compound; case; functional; nearest-neighbor Mn-Si distance (shortest) [Å]; nearest-neighbor Mn-Co distance (shortest) [Å]; grain boundary expansion relative to the clean boundary, measured along the boundary normal [Å]
Mn substituting for Co at the Σ11 (113)[1-10] symmetric tilt grain boundary in fluorite CoSi2; 1.07 solute atoms per nm²; r²SCAN; 2.31; 2.64; 0.01